First-principles data

rev-vdW-DF2 predicts that the reaction Pt(CH₂CHCH₂)* + O* → Pt(CH₂CHCH)* + OH* on the Pt(111) surface (remark: this method missed its lab check) has an activation barrier from reactants adsorbed at infinite separation of 1.38 eV. DFT-PBEsol gives the band of the B-O stretch of O bonded to B and Hf (mixed with the B-O stretch of OH bonded to B and Hf; B-O stretch of O bonded to B and Si; one mode per cell) at the reacting site after the step B-O-H* + HfCl4 → B-O-HfCl3* + HCl (earlier: BCl3 binds at O-H and loses Cl as HCl, then H2O replaces the grafted group's Cl with OH, releasing HCl (twice)) on α-cristobalite SiO₂(101) slab bearing 4.9 single silanols (≡Si-OH) per square nanometer of surface (computational cell 1.6 nm² in area) (remark: the product may have lower forms) a mean bond length ⟨r⟩ of the stretching bonds of 1.353 Å. r2SCAN on HSE06 geometries gives a gold-on-aluminum substitution in wurtzite AlN (charge -1, spin 1/2, about C3v symmetry, nucleus: Au with 4 N at 2.15 to 2.20 Å, part of the defect and with the most spin) a N↑ − N↓ in the atom's Voronoi cell of 0.376 electrons. HSE06 ΔSCF predicts that an O atom (bonded to 2 Ga at 1.85 Å and 1 Zn at 1.92 Å; 2.8 Å from the defect's centre; 1.4 Å into the amorphous InGa3Zn2O8 from the interface) at interstitial O (charge -2; 0.8 Å into the amorphous InGa3Zn2O8 from the interface) in a stack of amorphous Al2O3 on amorphous InGa3Zn2O8 (remark: atoms' shifts narrowly missed their lab check; one small model of the interface; includes a wider rearrangement of the stack; atoms move off their sites) has an O 1s XPS peak shift toward higher binding energy from the average position inside the amorphous InGa₃Zn₂O₈ before the defect is introduced of -1.01 eV. PBEsol at r2SCAN's lattice gives a fluorine-on-oxygen substitution in α-Al₂O₃ (charge -1, C1 symmetry, atom: the defect's F, with 2 Al as neighbours) an Einstein frequency along the stiffest axis (all other atoms fixed) of 515 1/cm. rev-vdW-DF2 gives the band of the rock of SnH3 bonded to Ge (2 modes per cell) at the reacting site after the step SnH4(g) → SnH3* + H* (at neighbouring atoms of two dimers in one row (bare Ge and bare Ge)) on clean Si(001)-2×1 (2.4 nm² cell) (remark: the product may have lower forms) an ω_harm (intensity-weighted mean) of 360 1/cm. RPBE//rev-vdW-DF2 gives Cl adatom on Cl-precovered (9.5 per nm²), Si-terminated NiSi₂(111) (slab area 1.15 × 10⁻¹⁴ cm² per cell) (remark: the same calculation in rev-vdW-DF2 missed its lab check on clean surfaces; the surface itself rearranges) an adsorption energy (negative values indicate binding) of -1.61 eV and an adsorption energy difference from the bare surface (positive if weaker) of 1.61 eV. r2SCAN+rVV10 with HSE06 band edges gives Zn on Al's site in Al4Sb3As (space group P-43m) (an ordered alloy) (remark: this method missed its lab check) a maximum stable charge state of 0.00 e and a minimum stable charge state of -1 e. r2SCAN+rVV10 gives the reaction H2O → OH* + H* (dissociative adsorption) on m-WO₃(001) (clean) (slab model with a 1.08 nm² lateral cell) (remark: not checked against measurements) an E_ads before reaction (negative = bound) of -1.24 eV, a ΔE_rxn from the separated reactants to the product of -0.13 eV and a reaction energy at the most stable site found, from separated reactants to product of -0.36 eV. RPBE on r2SCAN geometries predicts that Zn migration by the vacancy mechanism in Ti2CN (space group I41/amd) (an ordered alloy, on Ti's site, paired with a vacancy of Ti) (remark: not checked against measurements; activation energies built on it missed their lab check) has a 3D migration barrier of 3.59 eV and a highest saddle-point energy for solute jumps, relative to the most stable solute–vacancy pair of 0.93 eV. DFT-r2SCAN predicts that Sb on Al's site at the Al core of the 30° Shockley partial in AlSb (space group F-43m) (Burgers vector 1/6⟨112⟩, line along ⟨110⟩, glide plane (111), core structure: glide set, with its core atoms paired along the line, one defect per 17.5 Å of line) (remark: this method missed its lab check in Si; includes the potential of a charged line, which depends on the cell) has an E_b to the dislocation (E_b > 0 attractive), E_F − E_VBM = 0.14 eV of 1.45 eV and an E_b to the dislocation (E_b > 0 attractive), E_F − E_VBM = 1 eV of 0.83 eV. DFT-r2SCAN gives zinc at a substitutional site in diamond (C) (μ_tot(q = -1) = 1 μB, μ_tot(q = -2) = 0 μB) (remark: such values missed their lab check) a 0 K emission peak width (FWHM) for capture of a CBM electron by the -1 charge state of 0.22 eV. r2SCAN+rVV10 gives the etch step (*N)2(*NH)Hf(NH2) + HCl(g) → (*N)2(*NH)HfCl + NH3(g) (HCl replacing NH2; Hf in place of the reacting Si atom; the site also has a dative bond to *NH) on β-Si3N4(0001) with 6.0 NH2 and 6.0 NH per nm² (1.50 nm² cell) a ΔZPE of reaction (isolated reactants to isolated products) of 0.11 eV. HSE06 ΔSCF on r2SCAN geometries predicts that an O atom (of a hydroxyl; neighbours Ga at 1.93 Å (which has 5 O), In at 2.14 Å (6 O); H at 0.977 Å; 0.98 Å from the defect) at interstitial H (charge -1; as a hydroxyl; nearest metals In at 2.6 Å, Ga at 2.6 Å, In at 2.7 Å, Ga at 2.8 Å and In at 2.8 Å) in amorphous mixed oxide of indium, gallium and zinc in the atomic proportions 2:3:1 (remark: a learned potential made the glass; metals trap two of the electrons, and in HSE06 such forms are almost never as stable as charge +1; includes a lasting rearrangement of the glass; without the cell's charged background, about 0.2 eV higher per unit of positive charge) has a XPS chemical shift ΔE_b of the O 1s level relative to its mean in the defect-free film of 0.39 eV. G0W0@ωB97X-D3(BJ)//ωB97X-D3(BJ) gives gaseous SiF(OMe) (name: fluoro(methoxo)silicon) an IE of occupied level 1, numbered from the top with degenerate levels merged of 10.2 eV, an IE of occupied level 2, numbered from the top with degenerate levels merged of 12.0 eV, an IE of occupied level 3, numbered from the top with degenerate levels merged of 12.4 eV, an IE of occupied level 4, numbered from the top with degenerate levels merged of 15.2 eV, an IE of occupied level 5, numbered from the top with degenerate levels merged of 15.6 eV and an IE of occupied level 6, numbered from the top with degenerate levels merged of 16.3 eV. r2SCAN ΔSCF predicts that a Ga atom (neighbours O at 1.82, 1.85 and 1.90 Å; H at 1.64 Å; nearest metal Ga at 3.03 Å; 1.64 Å from the defect) at an O vacancy holding one H (charge -1; as H on metal; the missing O was bonded to 1 Ga and 2 Zn; nearest metals Ga at 1.8 Å, Zn at 1.9 Å, Zn at 2.5 Å, Ga at 2.9 Å and Zn at 3.4 Å) in amorphous mixed oxide of indium, gallium and zinc in the atomic proportions 1:3:6 (remark: not checked against measurements; a learned potential made the glass; it may ionize in a larger cell; metals trap two of the electrons, and in HSE06 such forms are almost never as stable as charge +1; without the cell's charged background, about 0.2 eV higher per unit of positive charge) has a XPS chemical shift ΔE_b of the Ga 2p level relative to its mean in the defect-free film of -0.20 eV.